First-principles data

| formula | space group | case | method | computed energy band gap [eV] | observed |
|---|---|---|---|---|---|
| Nb₂CrMn intermetallic | Fm-3m | - | PBEsol+DMFT | 0.00 | - |
| CsFH₂Na₂ | Immm | - | HISS+SOC | 4.23 | - |
| gallium selenide | Cmcm | - | HSE06+D3(BJ) | 1.69 | GaSe (hexagonal layered): band gap 2.03 eV (direct) |
| Ti₈MnWCo₂ intermetallic | C2/m | - | DFT-r2SCAN | 0.00 | - |
| Ru₄Ir intermetallic | R-3m | (10-11) facet, 9.2 Å thick film | DFT-HSE06 | 0.00 | - |
| YPt₂Cu intermetallic | I4/mmm | - | DFT-HSE06 | 0.00 | - |
| La₂Pt₆Ga intermetallic | C2/m | - | DFT-r2SCAN | 0.00 | - |
| T′-lanthanum cuprate | - | - | DFT-r2SCAN | 0.00 | - |
| Cs₂SeTe₃Ti₂ | P1 | - | DFT-HSE06 | 1.89 | - |
| Hf₂V₃Fe intermetallic | P6₃/mmc | (10-10) facet, 4.4 Å thick film | DFT-HSE06 | 0.00 | - |
| Zr₂Al₃ intermetallic | P4/m | (110) facet, 4.7 Å thick film | DFT-PBEsol | 0.00 | - |
| O₄SbTl(100) surface | Cmmm | 10.3 Å thick film | DFT-HSE06 | 0.00 | - |